Simulation summary

BaAuZn2P (I4mm) | r²SCAN | average Ba Bader charge 1.31 e | average Au Bader charge -0.97 e | average Zn Bader charge 0.39 e | average P Bader charge -1.13 e